AlNiIrZr [F-43m, no. 216]; PBEsol; ΔE_f -0.76 eV/atom
Ag5MgSr, (100) thin film, ~7 Å thick, outermost Ag replaced by Li; BLYP; electron work function 1.87 eV
CsHgFCl2 [P21/m], O substituting for F, 1 in 6; r2SCAN-L; net spin magnetic moment per cell 1.001 μ_B; largest local spin magnetic moment μ_spin 0.720 μ_B
L21 AlCu2Ti, Au_{Al}, substitution level 1/8; r2SCAN+SOC (remark: doubtful: it includes the strain energy of another functional's geometry); energy of substitution 0.26 eV